When the gas-phase dissociative ionization e⁻ + Ru(tBu-dad) → Ru⁺ + tBu-dad + 2 e⁻ (tBu-dad: 1,4-di-tert-butyl-1,4-diazabutadiene) is calculated with ωB97M-V//ωB97X-D3(BJ) (remark: not checked against measurements; far from the other functionals; a ground state's spin is unsure; an atom's spin-orbit lowering may be too small), the thermochemical threshold at 0 K is 9.19 eV.
When Mo on Ti's site in tetragonal BaTiO3 (P4mm) is calculated with DFT-HSE06 (remark: the perfect host is probably unstable at 0 K), the shortest Mo–O bond length, q = +2 is 1.80 angstrom, the off-centre displacement of the Mo atom at charge +2 is 0.05 angstrom, the shortest Mo–O bond length, q = +1 is 1.86 angstrom, the off-centre displacement of the Mo atom at charge +1 is 0.08 angstrom, the shortest Mo–O bond length, q = -1 is 2.08 angstrom and the off-centre displacement of the Mo atom at charge -1 is 0.12 angstrom.
We ran rev-vdW-DF2//r²SCAN+rVV10 on the reaction EtSH → C2H5S* + H* (EtSH = ethanethiol) on bare Mo(110) (1.12 nm² cell) (remark: not checked against measurements) and found that its reaction energy to the adsorbed products, relative to the separated reactants is -3.34 eV.
When HfBr4(ads) on clean Cu(111) (1.14 intact molecules per nm²) is calculated with vdW-DF2 (remark: the same calculation in r2SCAN+rVV10 missed its lab check), the binding energy to the surface (negative if bound) is -0.30 eV.